{"compound": "adsorption structure of SiCl4 on dehydrated a-SiO2 bearing 1.4 free OH nm⁻² and strained, surface-exposed silicon atoms", "system": "coverage 0.69 per nm², reacted: split into SiCl3 (on O) and Cl (on Si), 1 Si-Cl bond opened", "method": "HSE06-D3//r²SCAN+rVV10", "remark": "the same calculation in r2SCAN+rVV10 missed its lab check; one small patch, and a learned potential made the glass; the surface is metastable, as it has a lower form; other products may be lower", "E_ads for reactive adsorption from the gas phase (negative if exothermic) [eV]": -3.54}
{"compound": "Hf(NMe2)4 adsorbed on hydroxylated monoclinic HfO2(-111), with 2.3 terminal OH, 2.3 bridging OH and 2.3 H2O per nm²", "system": "coverage 0.76 per nm², reacted: split into HfC6H19N3 (with H from the surface, on Hf and O) and C2H7N (with H from the surface, unbound), 1 Hf-N bond opened", "method": "rev-vdW-DF2//r²SCAN+rVV10", "remark": "not checked against measurements; other products may be lower", "E_ads for reactive adsorption from the gas phase (negative if exothermic) [eV]": -3.44}